DFT results

SiO2 (amorphous, dried, strained exposed Si, 1.4 free OH/nm²), reaction SiH4 → SiH3* + H* (opening one of the surface's Si-O bonds), 1.45 nm² cell
functional: r2SCAN+rVV10
remark: this method missed its lab check on barriers; one patch of a glass that a learned potential made; the slab has a lower form
activation barrier from the adsorbed state: 0.34 eV
transition-state energy relative to the separated reactants: 0.04 eV